* MnFeNi6 (space group P4/mmm): PET-OMat-S (machine-learned potential) (remark: without LO-TO splitting) highest phonon wavenumber at q = 0 (without LO–TO splitting) 283 cm^-1
* Cu$_{2}$GaAlO$_{4}$ (space group P$\bar{3}$m1), +2% biaxial strain in the (0001) plane: r²SCAN (remark: without LO-TO splitting) highest phonon wavenumber at q = 0 (without LO–TO splitting) 781 cm^-1
* ordered GaTe$_{0.5}$Se$_{0.5}$ (space group P$\bar{3}$m1), -3.6% uniaxial strain along [0001], other dimensions held: PBE+D3(BJ) (remark: without LO-TO splitting) highest phonon wavenumber at q = 0 (without LO–TO splitting) 299 cm^-1
* Pb$_{2}$ZrTiO$_{6}$ (space group Pmm2): GGA-PBE (remark: without LO-TO splitting) highest phonon wavenumber at q = 0 (without LO–TO splitting) 729 cm^-1
* MgScSe$_{2}$I (space group I$\bar{4}$m2): PET-OMAD-S+D3(BJ) (machine-learned potential) (remark: without LO-TO splitting) highest phonon wavenumber at q = 0 (without LO–TO splitting) 319 cm^-1
* AgIn$_{4}$ (space group I4/mmm): SevenNet-l3i5 (machine-learned potential) (remark: without LO-TO splitting) highest phonon wavenumber at q = 0 (without LO–TO splitting) 96 cm^-1
* ReNiAs (space group F-43m): MACE-MPA-0 (machine-learned potential) (remark: without LO-TO splitting) highest phonon wavenumber at q = 0 (without LO–TO splitting) 172 cm^-1
* CdZn2O3 (space group P63mc): PET-OMAD-S (machine-learned potential) (remark: without LO-TO splitting) highest phonon wavenumber at q = 0 (without LO–TO splitting) 563 cm^-1
* PdTe$_{2}$, two-dimensional (2D) nanosheet, +1% biaxial strain in its plane: GGA-PBEsol (remark: without LO-TO splitting) highest phonon wavenumber at q = 0 (without LO–TO splitting) 223 cm^-1
* PbSrHfSnO$_{6}$ (space group Pmmm), at 12 GPa: GGA-PBE (remark: without LO-TO splitting) highest phonon wavenumber at q = 0 (without LO–TO splitting) 864 cm^-1
* CsRbGeI$_{6}$ (space group F$\bar{4}$3m): GGA-PBE (remark: without LO-TO splitting) highest phonon wavenumber at q = 0 (without LO–TO splitting) 155 cm^-1
* NaLiTa$_{2}$O$_{6}$ (space group R3): MACE-MPA-0 (machine-learned potential) (remark: without LO-TO splitting) highest phonon wavenumber at q = 0 (without LO–TO splitting) 917 cm^-1